Calculated properties

[HSE] 4H-SiC, pair made of interstitial O and the Si vacancy, 4H polytype, charge -1, spin 1/2, on the hexagonal site of Si, about Cs symmetry, nucleus: C with 3 Si at 1.82 to 1.84 Å, with the most spin: principal ¹³C hyperfine value (smallest in size) = 59.8 MHz, principal ¹³C hyperfine value (middle in size) = 59.8 MHz, principal ¹³C hyperfine value (largest in size) = 244 MHz, core-polarization part of the isotropic ¹³C hyperfine coupling = -70.8 MHz